Computed values

| compound | case | method | remark | distance from Ni to its nearest bonded Si neighbour [Å] | maximum Ni–Si bond length [Å] | surface–adsorbate Ni–Cl bond length [Å] | surface–adsorbate Ni–Nb bond length [Å] |
|---|---|---|---|---|---|---|---|
| bare NiSi(010), in the setting Pnma, whose b is the shortest axis | surface Ni atom (bonded to 5 Si, and to Cl and Nb of the adsorbate; 0.3 Å above the adsorbate-free surface's top heavy atom) beside reacted NbCl5 (split into Cl3Nb (on Ni and Si), Cl (on Si) and Cl (on Ni and Si)), coverage 0.89 per nm² | r²SCAN+rVV10 | the thin slab distorts; the surface is metastable, as it has a lower form; other products may be lower | 2.27 | 2.62 | 2.33 | 2.71 |